Simulation summary

compound	symmetry	case	theory	energy relative to the unstrained cell [meV/atom]	mean in-plane stress, positive in tension [GPa]
MnTeS2	R-3m	-1% (0001) biaxial strain	CHGNet 0.3.0 (machine-learned potential)	0.708	-0.670